solid solution of 17 mol% AlAs in GaAs, Be-doped at a level of 10^20.65 cm⁻³, after growth at 900 °C with anion share 0.7 by VASP (PBEsol with hybrid band edges) → supersaturation (μ − μ_sat) 0.0431 eV
Be in 25 nm of Ga17In19N36 by VASP (PBE+U) → trap energy measured from the top of the valence band 0.6974 eV, decimal logarithm of the non-radiative Shockley–Read–Hall lifetime -9.60 s, common logarithm of the IQE at 10 amperes per square centimeter -2.87 %